Calculations on the (11-20) surface of CdSnPAs (R3m) (4.2 Å film) with DFT (PBEsol) yield an electron affinity χ of 4.19 eV.

Calculations on a (100) slab of t-hafnium oxide (7.1 Å film) with DFT (PBE) yield an electron affinity χ of 1.97 eV. Experiment gives HfO2 (phase not stated) an electron affinity of 2.5 eV.

Calculations on an isolated sheet of tin disulfide (SnS$_{2}$) with DFT (PBE) yield an electron affinity χ of 5.24 eV.

With DFT (PBE), we obtain for a (010) slab of cobalt diphosphide (CoP$_{2}$) (P2$_{1}$/c) (5.5 Å film) an electron affinity χ of 4.82 eV.

Calculations on the (11-20) surface of AlGaMgO4 (R3m) (4.7 Å film) with DFT-LDA yield an electron affinity χ of 3.98 eV.

With rSCAN, we obtain for a (10$\bar{1}$0) slab of silver chloride (AgCl) (P6$_{3}$mc) (10.9 Å film) an electron affinity χ of 4.84 eV. When AgCl (Fm-3m) is measured, the electron affinity is 3 eV.

Calculations on a (10$\bar{1}$0) slab of lithium iodide (LiI) (P6$_{3}$mc) (11.9 Å film) with HSE06 hybrid DFT yield an electron affinity χ of 1.93 eV. Experimentally, LiI (Fm-3m) has an electron affinity of 1.4 eV.

Calculations on a (11$\bar{2}$0) slab of NaSnP (P6$_{3}$mc) (9.8 Å film) with TPSS yield an electron affinity χ of 3.47 eV.

With DFT (PBE), we obtain for a (11$\bar{2}$0) slab of Cs$_{2}$AgGaCl$_{6}$ (P$\bar{3}$m1) (11.1 Å film) an electron affinity χ of 3.41 eV.

With r²SCAN+rVV10, we obtain for a film with its surfaces parallel to the (11$\bar{2}$0) planes of magnesium selenide (MgSe) (about 8 Å thick) an electron affinity χ of 3.13 eV.

Calculations on a (100) slab of anatase titanium dioxide (3.8 Å film) with DFT (PBE) yield an electron affinity χ of 4.76 eV. Experiment gives TiO2 (anatase, I41/amd) an electron affinity of 4.1 eV (conduction band minimum relative to vacuum).

Calculations on a (010) slab of ordered GeS$_{0.2}$Te$_{0.8}$ (Cm) (8.2 Å film) with HSE06@PBE yield an electron affinity χ of 3.79 eV.